Simulation summary

Task: estimate the r²SCAN result for Co7Pt in Fm-3m.
Answer: maximum local moment m_max 2.04 μ_B, Js 1.74 T, magnitude of the spin polarisation of the Fermi-level density of states 68 % and energy of the lowest non-ferromagnetic order relative to the ferromagnetic state 128 meV per magnetic atom